First-principles data

## cubic copper titanium tantalum oxide Cu3Ti2Ta2O12(100) surface (space group No. 201)
r²SCAN+U results
ionization potential: 6.60 eV

## triclinic Ag8CuMg15Ga7SnS32 (space group No. 1)
r²SCANh results
net spin moment: 0.00 μB/atom